Compound, Space group, Functional, Result
NiIr, #12, DFT (r2SCAN), Im ε_inter at ħω = 0.5 eV 138; Im ε_inter at ħω = 0.75 eV 115; Im ε_inter at ħω = 1 eV 96; Im ε_inter at ħω = 1.25 eV 75; Im ε_inter at ħω = 1.5 eV 61; Im ε_inter at ħω = 2 eV 33
CuZnP, #160, DFT (r2SCAN), Im ε_inter at ħω = 3 eV 20; Im ε_inter at ħω = 5 eV 8.7
Y2IrAuC, P4/mmm, DFT (r2SCAN), Im ε_inter at ħω = 0.5 eV 41; Im ε_inter at ħω = 0.75 eV 29; Im ε_inter at ħω = 1 eV 19; Im ε_inter at ħω = 1.25 eV 15; Im ε_inter at ħω = 1.5 eV 13; Im ε_inter at ħω = 2 eV 16
GdMg3, #225, DFT (r2SCAN), Im ε_inter at ħω = 0.5 eV 38; Im ε_inter at ħω = 0.75 eV 30; Im ε_inter at ħω = 1 eV 32; Im ε_inter at ħω = 1.25 eV 41; Im ε_inter at ħω = 1.5 eV 28; Im ε_inter at ħω = 2 eV 23
Y6AgTe3Se2, #12, r2SCAN+rVV10, Im ε_inter at ħω = 0.5 eV 35; Im ε_inter at ħω = 0.75 eV 35; Im ε_inter at ħω = 1 eV 30; Im ε_inter at ħω = 1.25 eV 19; Im ε_inter at ħω = 1.5 eV 12; Im ε_inter at ħω = 2 eV 7.0
Na2MgPdH6, #123, DFT (r2SCAN), Im ε_inter at ħω = 3 eV 1.2; Im ε_inter at ħω = 5 eV 2.8
Y3GaSi3, #44, DFT (r2SCAN), Im ε_inter at ħω = 0.5 eV 37; Im ε_inter at ħω = 0.75 eV 33; Im ε_inter at ħω = 1 eV 24; Im ε_inter at ħω = 1.25 eV 18; Im ε_inter at ħω = 1.5 eV 15; Im ε_inter at ħω = 2 eV 21
Sc3Au2Sn3, #189, DFT (r2SCAN), Im ε_inter at ħω = 0.5 eV 47; Im ε_inter at ħω = 0.75 eV 61; Im ε_inter at ħω = 1 eV 40; Im ε_inter at ħω = 1.25 eV 25; Im ε_inter at ħω = 1.5 eV 26; Im ε_inter at ħω = 2 eV 20